crystal	symmetry	case	functional	result
Cu2AgCl4	P-42m, no. 111	at 1 GPa	vdW-DF-cx	density of states N(E) averaged over approximately E_F ± 0.2 eV 1.031 states/eV per atom
Ni4RhTa	F-43m, no. 216	-2% biaxial strain in the (111) plane	r²SCAN	V/N 12 A^3/atom
CdZn7Te8	P3m1	-	HSE06	formation energy -0.6 eV/atom
PtRb4As2	R-3m, no. 166	at 6 GPa	HSE06	calculated energy gap 0.0 eV
Zr3Ti3C2N4	Pmm2	-2.4% uniaxial strain along [010]	PBEsol	V/N 11 A^3/atom
orthorhombic ZrSrO3	Pnma, no. 62	+2% biaxial strain in the (100) plane	HSE06	calculated energy gap 5.1 eV
TiNb6Ge	Amm2	-	r²SCAN	V/N 18 A^3/atom
InSc4N5	I4/m	-	r²SCAN	directionally averaged hole effective mass (harmonic mean) 0.452 m0; G_H 145.3 GPa; Hill-averaged Young's modulus 352.9 GPa; c11 381.4 GPa; c12 111.7 GPa
Pb2Cd3SeTe4	I4mm	at 6 GPa	r²SCAN	V/N 27 A^3/atom
TlSe-type In0.5Ga0.5Se	I4/mcm, no. 140	+0.8% uniaxial strain along [110]	LDA	V/N 24 A^3/atom
K2ScInO4	P-6m2	+2% biaxial strain in the (0001) plane	PET-OMat-S (machine-learned potential)	V/N 15 A^3/atom
Tl2AsBi	I-42d, no. 122	-1.2% biaxial strain in the (110) plane	r²SCAN	density of states N(E) averaged over approximately E_F ± 0.2 eV 0.126 states/eV per atom; elastic strain energy 2.113 meV/atom; average in-plane stress (tensile positive) -0.769 GPa
C36H32O4	P-1	at 3 GPa	PBEsol0	calculated energy gap 4.8 eV
Y2CuAgSe4	Pm	-2.4% biaxial strain in the (001) plane	r²SCAN	directionally averaged hole effective mass (harmonic mean) 0.441 m0; elastic strain energy 9.761 meV/atom; average in-plane stress (tensile positive) -2.645 GPa
C8H20AuF6N4P	C2/m, no. 12	at 1 GPa	r2SCAN+D3(BJ)	calculated lowest direct bandgap 3.814 eV
Pt6CrV	P4/mmm, no. 123	-	MACE-MPA-0 (machine-learned potential)	V/N 15 A^3/atom